According to PBEsol, TiTaSi2 (P4/mmm) (on the lattice of TiTaAl2) has a D(E) averaged from about 0.2 eV below to about 0.2 eV above EF of 0.657 states/eV per atom, a Drude plasma energy ħω_p averaged over directions of 5.920 eV, a Drude ħω_p (ab-plane component) of 5.915 eV, a Drude ħω_p (c-axis component) of 5.931 eV, a mean ρ0 × λ over crystal directions of 8.802 10⁻¹⁶ Ω m² and a product of resistivity and electron mean free path in the ab plane of 8.735 10⁻¹⁶ Ω m².